Calculated properties

With GW (G₀W₀@HSE06), we obtain for triclinic SnSi₅ in P1, triclinic a calculated largest energy gap near the Fermi level of 0.696 eV and a calculated E_gap (HOMO-LUMO) of 0.696 eV.
With HSE06 hybrid DFT, we obtain for Zr substituting for Hf in HfMoFe4 in F-43m (1 in 4) an electronic DOS in a window of about ±0.4 eV centered on the Fermi energy of 0.455 states/eV per atom, a degree of spin polarisation around E_F of 50.05 %, a cell spin magnetic moment of 40.9 Bohr magnetons and a maximum spin magnetic moment on a single atom of 2.932 Bohr magnetons.
With HSE06 hybrid DFT, we obtain for tetragonal TaCo₄Al₅(101) in P4/mmm, tetragonal (5.6 Å thick film) an electronic DOS in a window of about ±0.2 eV centered on the Fermi energy of 0.420 states/eV per atom.
With v2-sregTM, we obtain for tetragonal Mg₃Au₂In(101) in P4/mmm, tetragonal (9.5 Å thick film) a vacuum work function of 3.93 eV.
With r2SCAN meta-GGA, we obtain for a neutral Cd vacancy (site 3 of 6) in Cd2SeTe in Pmm2 (24-atom cell) (remark: doubtful: the cell, or its vacuum, may be too small for this result) a mean outward NN displacement Δr around the defect of -0.424 Å and a maximum atomic displacement in the host lattice of 1.193 Å.
Calculations on monoclinic Ti₂V₂Si₂C in Cm, monoclinic with SG4 (remark: doubtful: it includes the strain energy of another functional's geometry) yield an E_form of -0.56 eV per atom.
With HSE06 hybrid DFT, we obtain for hexagonal Zr₂V₃Ru(10-10) in P6₃/mmc, hexagonal (9.0 Å thick film) an electronic DOS in a window of about ±0.2 eV centered on the Fermi energy of 0.717 states/eV per atom.
With r2SCAN meta-GGA, we obtain for Pb substituting for In in Ni3AuInBi in P3m1 (1 in 6) a substitution energy E_sub of 1.00 eV.
With PET-OMat-S (machine-learned potential), we obtain for monoclinic SnGeAs₄Te₈ in C2/m, monoclinic (remark: doubtful: it includes the strain energy of another functional's geometry) an excess enthalpy over a mechanical mixture of R-3m GeAs₂Te₄ and R-3m SnAs₂Te₄ of 2.302 meV/atom.
Calculations on orthorhombic VCo₅(010) in Cmmm, orthorhombic (10.5 Å thick film) with DFT-LDA (remark: doubtful) yield a vacuum work function of 4.93 eV.
Calculations on ScRu4Sn3 in I4/mmm with HSE06 hybrid DFT yield a calculated energy band gap of 0.00 eV.
With PET-OMat-S (machine-learned potential), we obtain for the point defect Nᵢ⁰ in hexagonal Nb₂SSe₃ in P-6m2, hexagonal (relative to the pure elements, supercell of 36 atoms) (remark: doubtful: it includes the strain energy of another functional's geometry) a formation energy E_f of 1.36 eV.
Calculations on the (100) surface of Cs2CaCl2I2 in I4/mmm (5.4 Å film) with GAM yield an ionization potential (IP) of 5.50 eV.
With r2SCAN meta-GGA, we obtain for orthorhombic KIO₂F₂(100) in Pca2₁, orthorhombic (12.4 Å thick film) a calculated energy band gap of 4.62 eV.
With SOGGA, we obtain for the point defect V_Cu⁰ (site 2 of 2) in monoclinic YCuAl₂ in C2/m, monoclinic (relative to the pure elements, supercell of 36 atoms) (remark: doubtful: it includes the strain energy of another functional's geometry) a formation energy E_f of 1.18 eV.
With r2SCAN meta-GGA, we obtain for monoclinic Hf₂Zr₅TiC₄N₄ in C2/m, monoclinic an E_form of -1.52 eV per atom.
With HSE06 hybrid DFT, we obtain for orthorhombic ScZrZn₂(010) in Cmcm, orthorhombic (14.0 Å thick film) an electronic DOS in a window of about ±0.2 eV centered on the Fermi energy of 0.611 states/eV per atom.
Calculations on the point defect V_Hg⁰ (site 2 of 3) in monoclinic BeHg₃S₄ in Cm, monoclinic (relative to the pure elements, supercell of 32 atoms) with r2SCAN meta-GGA yield a formation energy E_f of 2.34 eV.
With r²SCAN+D3(BJ), we obtain for the point defect Sb_Te (site 4 of 4) in monoclinic HfZr₃Se₄Te₄ in Cm, monoclinic (6.25% Sb substitution) a lattice constant a of 26.98 Å, a b lattice parameter of 3.869 Å, a lattice parameter c of 6.687 Å, a doped-site bond distance d_avg, averaged over the 3 nearest neighbours of 2.887 Å and a relative variation of the volume per atom of -0.471 %.
Calculations on a slab cut parallel to the (110) plane of PbZrF₆ (approx. thickness 9 Å, H instead of the outermost F) with HSE06 hybrid DFT yield a calculated minimum vertical band gap of 4.187 eV.
Calculations on a neutral Sr interstitial in SrY2Ag2Al7 in C2/m (36-atom cell, from the pure elements) with DFT (PBEsol) yield a formation energy E_f of 3.98 eV.
Calculations on the point defect Bᵢ⁰ in tetragonal Mg₂RuPt₉ in P4/mmm, tetragonal (cell size N_atoms = 24) with OFR2 yield an electronic DOS in a window of about ±0.4 eV centered on the Fermi energy of 0.876 states/eV per atom.
Calculations on monoclinic Al₂YBiO₆ in Cm, monoclinic with SevenNet-0 (machine-learned potential) yield an E_form of -2.62 eV per atom.
With RS-DDH, we obtain for ilmenite CdSnO3 in R-3 a calculated largest energy gap near the Fermi level of 3.338 eV and a calculated E_gap (HOMO-LUMO) of 3.338 eV. When it is measured, the band gap is 3.07 eV (ilmenite).
Calculations on rhombohedral Li₄BaAs₂ in R-3m, rhombohedral with LAK (remark: doubtful: it includes the strain energy of another functional's geometry) yield an E_form of -0.89 eV per atom.
Calculations on antiperovskite Sr₃SnO with r2SCAN meta-GGA yield a bulk modulus B_0 of 49 GPa.
With r2SCAN meta-GGA, we obtain for a sheet of CoO2 in R-3m (2 layers) a vacuum work function of 8.02 eV.
With r2SCAN meta-GGA, we obtain for Li substituting for Mg in CaMgLaAg in P4mm (1 in 8) a substitution energy E_sub of 0.22 eV.
With MACE-MPA-0 (machine-learned potential), we obtain for BaBiBO4 in C2/m a lowest ω_opt(Γ) (< 0 if imaginary) of 33.04 cm-1.
Calculations on orthorhombic NbCoAl(100) in Pnma, orthorhombic (12.1 Å thick film) with r2SCAN meta-GGA yield a ⟨d_NN⟩ of 2.417 Å, a z_max − z_min of the slab's atomic positions of 11.73 Å and a shortest interatomic contact of 2.371 Å.
Calculations on orthorhombic Co₃Cu₂Al₈(110) in Cmmm, orthorhombic (19.6 Å thick film) with r²SCAN+rVV10 yield an electronic DOS in a window of about ±0.2 eV centered on the Fermi energy of 0.355 states/eV per atom.
Calculations on trigonal Ag₄CuIn in P3m1, trigonal with r2SCAN meta-GGA yield an electronic DOS in a window of about ±0.2 eV centered on the Fermi energy of 0.231 states/eV per atom.